Simulation summary

Within r²SCAN+rVV10, CoCp2 adsorbed on bare TiN(100) (molecular adsorption, coverage 0.86 nm⁻²) is found to have a Bader charge on the adsorbate (net, positive for electron loss) of -0.25 e, an adsorption-induced work function change of 0.37 eV and an adsorbate magnetic moment, Hirshfeld spin analysis, magnitude of 1.28 μ_B.

CF4 on Si(100)-(2×1) with each dimer atom capped by a single Cl (molecular adsorption, coverage 0.85 nm⁻²) was studied in r²SCAN+rVV10, where its Bader charge on the adsorbate (net, positive for electron loss) equals -0.01 e and its vacuum energy level shift on adsorption equals -0.01 eV.

CH3CHC(O)CHCCHC adsorbed on Ru(0001) was studied in rev-vdW-DF2, where its Bader charge on the adsorbate (net) equals -1.36 e, its Δφ on adsorption at 1.02 nm² per adsorbate equals -0.58 eV and its highest harmonic wavenumber of the adsorbate equals 3050 cm-1.

Ta(NH)F2/ε-TaN(10-11) (N-terminated surface) was studied in rev-vdW-DF2, where its Bader charge on the adsorbate (net) equals -0.59 e, its Δφ on adsorption at 1.12 nm² per adsorbate equals -0.20 eV and its highest harmonic wavenumber of the adsorbate equals 3289 cm-1.

the Ir(CO)3 adsorbate on the Al/Ir-terminated IrAl(110) facet was studied in rev-vdW-DF2, where its Bader charge on the adsorbate (net) equals -1.04 e, its Δφ on adsorption at 1.02 nm² per adsorbate equals 0.54 eV and its highest harmonic wavenumber of the adsorbate equals 2028 cm-1.

Within r²SCAN+rVV10, SiHCl3 adsorbed on α-cristobalite SiO2(101) with 4.9 single silanols per nm² (coverage 0.61 per nm², intact) is found to have a Bader charge on the adsorbate (net, positive for electron loss) of 0.02 e and a vacuum energy level shift on adsorption of 0.00 eV.

HCl adsorbed on the clean α-MoO3(010) surface (molecular adsorption, coverage 0.77 nm⁻²) was studied in r²SCAN+rVV10, where its Bader charge on the adsorbate (net, positive for electron loss) equals 0.02 e and its vacuum energy level shift on adsorption equals 0.02 eV.

WF6 on clean β-Ga2O3(010) (molecular adsorption, coverage 0.73 nm⁻²) was studied in r²SCAN+rVV10 (remark: the surface is metastable, as it has a lower form; at best metastable, as a reacted form is lower in r2SCAN+rVV10; a bond of the surface opens), where its Bader charge on the adsorbate (net, positive for electron loss) equals -0.50 e and its vacuum energy level shift on adsorption equals 0.66 eV.

OH on Ir(111) with 11.6 preadsorbed F atoms per nm² (supercell area of 1.03 nm²) was studied in rev-vdW-DF2, where its Bader charge on the adsorbate (net) equals -0.28 e, its work function change upon adsorption, ΔΦ equals -0.16 eV and its highest harmonic wavenumber of the adsorbate equals 3006 cm-1.

Within r²SCAN+rVV10, atomic H adsorbed on bare Si0.5Ge0.5(100), with buckled dimers (p(2×2)) (areal density of adsorbates: 0.82 nm⁻²) (remark: one random arrangement of the alloy) is found to have a Bader charge on the adsorbate (net, positive for electron loss) of -0.67 e, a vacuum energy level shift on adsorption of -0.03 eV and an adsorbate magnetic moment, Hirshfeld spin analysis, magnitude of 0.00 μ_B.

Within r²SCAN+rVV10, NEtMe2 adsorbed on hydroxylated α-Al2O3(0001), with 15.3 bridging OH per nm² (molecular adsorption, coverage 0.73 nm⁻²) is found to have a Bader charge on the adsorbate (net, positive for electron loss) of 0.03 e and a vacuum energy level shift on adsorption of -0.16 eV.

Mo(CO)/Mo3Si(110) (Si-terminated) was studied in rev-vdW-DF2, where its Bader charge on the adsorbate (net) equals 0.12 e, its Δφ on adsorption at 1.35 nm² per adsorbate equals 0.22 eV and its highest harmonic wavenumber of the adsorbate equals 1933 cm-1.

atomic H adsorbed on bare Cu(100) (coverage 0.99 per nm²) was studied in r²SCAN+rVV10, where its Bader charge on the adsorbate (net, positive for electron loss) equals -0.30 e, its adsorption-induced work function change equals 0.00 eV and its adsorbate magnetic moment, Hirshfeld spin analysis, magnitude equals 0.00 μ_B.

RuCp2 adsorbed on bare RuAl(110) (molecular adsorption, coverage 1.00 nm⁻²) was studied in r²SCAN+rVV10 (remark: at best metastable, as a reacted form is lower in r2SCAN+rVV10), where its Bader charge on the adsorbate (net, positive for electron loss) equals 0.01 e and its adsorption-induced work function change equals -1.15 eV.

Al(CH3)I/γ-TiAl(110) (Al-terminated) was studied in rev-vdW-DF2, where its Bader charge on the adsorbate (net) equals -0.58 e, its Δφ on adsorption at 1.37 nm² per adsorbate equals 0.24 eV and its highest harmonic wavenumber of the adsorbate equals 3011 cm-1.

Within r²SCAN+rVV10, EtOH adsorbed on chlorinated monoclinic HfO2(-111), with 2.3 terminal Cl and 6.9 bridging Cl per nm² (molecular adsorption, coverage 0.76 nm⁻²) is found to have a Bader charge on the adsorbate (net, positive for electron loss) of 0.04 e and a vacuum energy level shift on adsorption of -0.63 eV.